We ran hybrid DFT (HSE06) on CsZnPS4 (space group I222) and found that its calculated least direct gap is 4.00 eV.
We ran hybrid DFT (HSE06) on Pb3I2Cl4 (space group R-3m) and found that its calculated least direct gap is 3.29 eV.